Ta3Co3C (Fd-3m): calculated and measured properties

Lattice constant a: calculated: GGA-PBE 11.3 Å | expt.: 11.618 Å (eta (filled Ti2Ni type))